Computed values

NH2⁻ formation from SiCl(NH2) by gas-phase DEA with loss of neutral SiCl by CCSD(T)//ωB97X-D3(BJ) (remark: not checked against measurements) → thermochemical onset at 0 K 3.77 eV